1. shorted FeCAP made of (001)-oriented Pca21 Hf₀.₅Zr₀.₅O₂ and Mo(110) electrodes, 8 cation planes thick, ordered alloy, bcc Mo strained to fit the film, abrupt single-domain model, polarization counted from cubic fluorite, with 1/2 O removed and 1/2 F added for each outermost cation at its top interface, polarized toward the top interface: r2SCAN+rVV10 (remark: the same calculation in HSE06 missed its lab check) electron barrier Φ_e at the interface with negative bound polarization charge 1.66 eV, electron injection barrier at the electrode to which the polarization points 1.52 eV, hole injection barrier at the electrode from which the polarization points away 2.95 eV, p-type Schottky barrier with polarisation pointing towards the interface 3.08 eV
2. tetragonal BaTiO₃(001) film (space group P4mm) between two short-circuited RuO₂-terminated SrRuO₃(001) electrodes, BaO-terminated film of 21 cation planes, cubic perovskite SrRuO₃ electrodes coherently strained to the film, sharp interfaces, monodomain: PBEsol with a finer k-mesh on r2SCAN+rVV10 geometries (remark: the same calculation in HSE06 missed its lab check; sensitive to spin; a band edge is near the Fermi level in r2SCAN+rVV10, so carriers may spill into the film) electron barrier Φ_e at the interface with negative bound polarization charge 0.82 eV, electron injection barrier at the electrode to which the polarization points 0.06 eV, hole injection barrier at the electrode from which the polarization points away 0.98 eV, p-type Schottky barrier with polarisation pointing towards the interface 1.75 eV
3. tetragonal PbTiO₃(001) film (space group P4mm) between two short-circuited SrO-terminated SrRuO₃(001) electrodes, 9 cation planes thick, ending in TiO2, cubic perovskite SrRuO3 strained to fit the film, abrupt single-domain model, polarity named as it started: TASK on r2SCAN+rVV10 geometries (remark: the same calculation in HSE06 missed its lab check; the film is so thin that its interfaces distort its middle; the film lost most of its polarization as it relaxed; sensitive to spin) electron barrier Φ_e at the interface with negative bound polarization charge 0.92 eV, electron injection barrier at the electrode to which the polarization points 0.88 eV, hole injection barrier at the electrode from which the polarization points away 1.41 eV, p-type Schottky barrier with polarisation pointing towards the interface 1.45 eV
4. shorted FeCAP made of (111)-oriented Pca21 Hf₀.₅Zr₀.₅O₂ and Ru(0001) electrodes, 6 cation planes thick, ordered alloy, hcp Ru strained to fit the film, abrupt single-domain model, polarization counted from cubic fluorite, with Al in place of all the outermost cations and 1/2 O removed for each outermost cation at its top interface, polarized away from the top interface: PBEsol with a finer k-mesh on r2SCAN+rVV10 geometries (remark: the same calculation in HSE06 missed its lab check) electron barrier Φ_e at the interface with negative bound polarization charge 1.67 eV, electron injection barrier at the electrode to which the polarization points 1.70 eV, hole injection barrier at the electrode from which the polarization points away 2.33 eV, p-type Schottky barrier with polarisation pointing towards the interface 2.30 eV
5. tetragonal KNbO₃(001) film (space group P4mm) between two short-circuited VO₂-terminated SrVO₃(001) electrodes, KO-terminated film of 17 cation planes, cubic perovskite SrVO₃ electrodes coherently strained to the film, sharp interfaces, monodomain: r2SCAN+rVV10 (remark: the same calculation in HSE06 missed its lab check; sensitive to the k-mesh; sensitive to spin; carriers spilled into the film in r2SCAN+rVV10, so barriers and fields reflect a pinned band edge, not the interface) electron barrier Φ_e at the interface with negative bound polarization charge 0.06 eV, electron injection barrier at the electrode to which the polarization points -0.17 eV, hole injection barrier at the electrode from which the polarization points away 1.93 eV, p-type Schottky barrier with polarisation pointing towards the interface 2.15 eV
6. wurtzite-phase Al₀.₆₇Sc₀.₃₃N(0001) layer between two aluminum (111) contacts held at the same potential, MFM stack with abrupt interfaces, single-domain FE of 6 cation layers, lower-fraction cation in ordered zigzag chains, FCC aluminum strained to the FE lattice: RPBE on r2SCAN+rVV10 geometries (remark: the same calculation in HSE06 missed its lab check; the film is so thin that its interfaces distort its middle; an electrode reconstructed) electron barrier Φ_e at the interface with negative bound polarization charge 0.80 eV, electron injection barrier at the electrode to which the polarization points 0.98 eV, hole injection barrier at the electrode from which the polarization points away 2.12 eV, p-type Schottky barrier with polarisation pointing towards the interface 1.94 eV
7. short-circuited Pt(001)/PbTiO₃(001)/Pt(001) capacitor with a tetragonal P4mm film, 17 cation planes thick, ending in TiO2, fcc Pt strained to fit the film, abrupt single-domain model: r2SCAN+rVV10 (remark: the same calculation in HSE06 missed its lab check) electron barrier Φ_e at the interface with negative bound polarization charge 0.82 eV, electron injection barrier at the electrode to which the polarization points 0.33 eV, hole injection barrier at the electrode from which the polarization points away 1.20 eV, p-type Schottky barrier with polarisation pointing towards the interface 1.69 eV
8. a shorted capacitor of polar (Pca21) Hf0.5Zr0.5O2 (001) between W(110) electrodes, 8 cation planes thick, ordered alloy, bcc W strained to fit the film, abrupt single-domain model, polarization counted from cubic fluorite, with 1/2 O added and 1/2 H added for each outermost cation at its top interface, polarized toward the top interface: r2SCAN+rVV10 (remark: the same calculation in HSE06 missed its lab check) electron barrier Φ_e at the interface with negative bound polarization charge 1.55 eV, electron injection barrier at the electrode to which the polarization points 1.63 eV, hole injection barrier at the electrode from which the polarization points away 3.06 eV, p-type Schottky barrier with polarisation pointing towards the interface 2.98 eV
9. Pca2_1 Hf₀.₅Zr₀.₅O₂(001) ferroelectric capacitor with Si-terminated WSi₂(001) electrodes under short-circuit boundary conditions, 8 cation planes thick, ordered alloy, tetragonal WSi2 strained to fit the film, abrupt single-domain model, polarization counted from cubic fluorite: LDA on r2SCAN+rVV10 geometries (remark: the same calculation in HSE06 missed its lab check) electron barrier Φ_e at the interface with negative bound polarization charge 1.22 eV, electron injection barrier at the electrode to which the polarization points 1.76 eV, hole injection barrier at the electrode from which the polarization points away 2.79 eV, p-type Schottky barrier with polarisation pointing towards the interface 2.25 eV
10. wurtzite-phase Al₀.₆₇Sc₀.₃₃N(0001) layer between two platinum (111) contacts held at the same potential, 8 cation planes thick, ordered alloy with zigzag chains of the rarer cation, fcc Pt strained to fit the film, abrupt single-domain model, with 1/3 N added for each outermost cation at its top interface, polarized away from the top interface: PBEsol on r2SCAN+rVV10 geometries (remark: the same calculation in HSE06 missed its lab check) electron barrier Φ_e at the interface with negative bound polarization charge 1.90 eV, electron injection barrier at the electrode to which the polarization points 1.80 eV, hole injection barrier at the electrode from which the polarization points away 0.90 eV, p-type Schottky barrier with polarisation pointing towards the interface 1.00 eV
11. a shorted capacitor of polar (Pca21) HfO2 (111) between Rh(111) electrodes, 6 cation planes thick, fcc Rh strained to fit the film, abrupt single-domain model, polarization counted from cubic fluorite: HSE06 band edges on the r2SCAN+rVV10 line-up (remark: this method missed its lab check) electron barrier Φ_e at the interface with negative bound polarization charge 2.76 eV, electron injection barrier at the electrode to which the polarization points 2.86 eV, hole injection barrier at the electrode from which the polarization points away 3.35 eV, p-type Schottky barrier with polarisation pointing towards the interface 3.25 eV
12. shorted FeCAP made of (001)-oriented Pca21 Hf₀.₅Zr₀.₅O₂ and (100)-oriented, oxygen-terminated RuO₂ electrodes, 8 cation planes thick, ordered alloy, rutile RuO2 strained to fit the film, abrupt single-domain model, polarization counted from cubic fluorite: TASK on r2SCAN+rVV10 geometries (remark: the same calculation in HSE06 missed its lab check; sensitive to spin; the film became distorted at an interface) electron barrier Φ_e at the interface with negative bound polarization charge 4.30 eV, electron injection barrier at the electrode to which the polarization points 2.55 eV, hole injection barrier at the electrode from which the polarization points away 1.01 eV, p-type Schottky barrier with polarisation pointing towards the interface 2.77 eV
13. a shorted capacitor of polar (Pca21) Hf0.5Zr0.5O2 (001) between Ir(001) electrodes, 8 cation planes thick, ordered alloy, fcc Ir strained to fit the film, abrupt single-domain model, polarization counted from cubic fluorite: PBEsol with a finer k-mesh on r2SCAN+rVV10 geometries (remark: the same calculation in HSE06 missed its lab check; the electrode is strained by up to 7.4%; an electrode reconstructed) electron barrier Φ_e at the interface with negative bound polarization charge 1.97 eV, electron injection barrier at the electrode to which the polarization points 2.41 eV, hole injection barrier at the electrode from which the polarization points away 2.06 eV, p-type Schottky barrier with polarisation pointing towards the interface 1.63 eV
14. a shorted capacitor of tetragonal (P4mm) BaTiO3 (001) between Fe(001) electrodes, 17 cation planes thick, ending in BaO, bcc Fe strained to fit the film, abrupt single-domain model: RPBE on r2SCAN+rVV10 geometries (remark: the same calculation in HSE06 missed its lab check; sensitive to the k-mesh; carriers spilled into the film in r2SCAN+rVV10, so barriers and fields reflect a pinned band edge, not the interface) electron barrier Φ_e at the interface with negative bound polarization charge -0.21 eV, electron injection barrier at the electrode to which the polarization points -0.23 eV, hole injection barrier at the electrode from which the polarization points away 2.09 eV, p-type Schottky barrier with polarisation pointing towards the interface 2.11 eV
15. a shorted capacitor of tetragonal (P4mm) BaTiO3 (001) between Pt(001) electrodes, 17 cation planes thick, ending in TiO2, at -3% biaxial strain, fcc Pt strained to fit the film, abrupt single-domain model: RPBE on r2SCAN+rVV10 geometries (remark: the same calculation in HSE06 missed its lab check; a band edge is near the Fermi level in r2SCAN+rVV10, so carriers may spill into the film) electron barrier Φ_e at the interface with negative bound polarization charge 0.53 eV, electron injection barrier at the electrode to which the polarization points -0.09 eV, hole injection barrier at the electrode from which the polarization points away 1.44 eV, p-type Schottky barrier with polarisation pointing towards the interface 2.05 eV
16. wurtzite-phase Al₀.₆₇Sc₀.₃₃N(0001) layer between two molybdenum (110) contacts held at the same potential, 8 cation planes thick, ordered alloy with zigzag chains of the rarer cation, bcc Mo strained to fit the film, abrupt single-domain model, with 1 N added for each outermost cation at its top interface, polarized toward the top interface: PBEsol on r2SCAN+rVV10 geometries (remark: the same calculation in HSE06 missed its lab check) electron barrier Φ_e at the interface with negative bound polarization charge 0.88 eV, electron injection barrier at the electrode to which the polarization points 1.75 eV, hole injection barrier at the electrode from which the polarization points away 2.04 eV, p-type Schottky barrier with polarisation pointing towards the interface 1.17 eV
17. wurtzite Al₀.₆₇Sc₀.₃₃N(0001) film sandwiched between Ti-terminated TiN(111) electrodes under short-circuit conditions, 8 cation planes thick, ordered alloy with zigzag chains of the rarer cation, rock-salt TiN strained to fit the film, abrupt single-domain model, with 2/3 N added for each outermost cation at its top interface, polarized away from the top interface: LDA on r2SCAN+rVV10 geometries (remark: the same calculation in HSE06 missed its lab check; the electrode is strained by up to 5.6%; an electrode reconstructed) electron barrier Φ_e at the interface with negative bound polarization charge 1.60 eV, electron injection barrier at the electrode to which the polarization points 1.35 eV, hole injection barrier at the electrode from which the polarization points away 1.22 eV, p-type Schottky barrier with polarisation pointing towards the interface 1.47 eV
18. a shorted capacitor of tetragonal (P4mm) BaTiO3 (001) between TiN(001) electrodes, 17 cation planes thick, ending in TiO2, rock-salt TiN strained to fit the film, abrupt single-domain model: r2SCAN+rVV10 (remark: the same calculation in HSE06 missed its lab check; the electrode is strained by up to 6.1%; carriers spilled into the film in r2SCAN+rVV10, so barriers and fields reflect a pinned band edge, not the interface) electron barrier Φ_e at the interface with negative bound polarization charge -0.07 eV, electron injection barrier at the electrode to which the polarization points -0.25 eV, hole injection barrier at the electrode from which the polarization points away 2.28 eV, p-type Schottky barrier with polarisation pointing towards the interface 2.46 eV
19. Pca2_1 Hf₀.₅Zr₀.₅O₂(001) ferroelectric capacitor with Si-terminated MoSi₂(001) electrodes under short-circuit boundary conditions, 8 cation planes thick, ordered alloy, tetragonal MoSi2 strained to fit the film, abrupt single-domain model, polarization counted from cubic fluorite: PBEsol on r2SCAN+rVV10 geometries (remark: the same calculation in HSE06 missed its lab check) electron barrier Φ_e at the interface with negative bound polarization charge 1.29 eV, electron injection barrier at the electrode to which the polarization points 1.93 eV, hole injection barrier at the electrode from which the polarization points away 2.77 eV, p-type Schottky barrier with polarisation pointing towards the interface 2.13 eV
20. a shorted capacitor of polar (Pca21) Hf0.5Zr0.5O2 (001) between Ti-ended TiN(111) electrodes, 8 cation planes thick, ordered alloy, rock-salt TiN strained to fit the film, abrupt single-domain model, polarization counted from cubic fluorite, with Ti in place of all the outermost cations at its top interface, polarized toward the top interface: r2SCAN+rVV10 (remark: the same calculation in HSE06 missed its lab check; sensitive to spin; the film became distorted at an interface) electron barrier Φ_e at the interface with negative bound polarization charge 0.91 eV, electron injection barrier at the electrode to which the polarization points 0.63 eV, hole injection barrier at the electrode from which the polarization points away 3.69 eV, p-type Schottky barrier with polarisation pointing towards the interface 3.98 eV